Calculated properties

Calculations on Ho₅Co₂Bi in I4/mcm with r²SCAN yield an occupation n_5d per Ho atom of 2.1, a DOS-weighted average of E − EF over occupied Ho 5d states of -1.73 eV, an occupation n_3d per Co atom of 7.9, a DOS-weighted average of E − EF over occupied Co 3d states of -1.69 eV, an occupation n_6s per Bi atom of 1.6 and a DOS-weighted average of E − EF over occupied Bi 6s states of -11.41 eV.

With r²SCAN, we obtain for Ca3Pt4Ge4 in Immm a volume per atom of 20 Å³ per atom.

With r²SCAN, we obtain for Sr₅Mg₂In in Pbam a shear modulus μ of 11.0 GPa, a Young's modulus of 27.5 GPa, a Poisson ratio (ν) of 0.25, a crystal density of 3.08 g/cm3, a modulus of hydrostatic compression of 18.2 GPa and a universal elastic anisotropy (AU) of 0.41.

With r2SCAN+U, we obtain for SrV₂O₅ in Pmmn an energy separation to the next valence band of the same spin of 0.00 eV.

With r²SCAN, we obtain for Ca₂Pd₃CuGe₄ in P-4m2 an incompressibility of 96 GPa.

Calculations on MgAg2Sb in I4/mmm with r²SCAN yield an interband ε2 at 3 eV of 16 and an interband ε2 at 5 eV of 4.9.

With r²SCAN, we obtain for CeCrN₂H in P4/mmm a Cr–H nearest-neighbor distance of 1.69 Å, a Cr–N nearest-neighbor distance of 1.95 Å and a Ce–N nearest-neighbor distance of 2.58 Å.

Calculations on CaAu₂Sn in Fm-3m with HSE yield a theoretical bandgap of 0.0 eV.